DFT results

formula	space group	case	expt.	functional	result
trigonal GaSrSiH	P3m1, No. 156	(10-10) in-plane biaxial strain of -1.2%	-	r2SCAN	lowest optical phonon at the zone centre (negative if imaginary) 131.4 cm⁻¹
tetragonal NaHSe	P4/nmm, No. 129	-	NaHSe (II, R-3m): formation enthalpy = -116.3 kJ/mol	r2SCAN+D3(BJ)	formation energy -0.7 eV per atom